Calculations on ZnInSbTe (space group R3m) with HSE yield a calculated direct band gap of 1.02 eV and a calculated SOC-corrected band gap of 0.74 eV.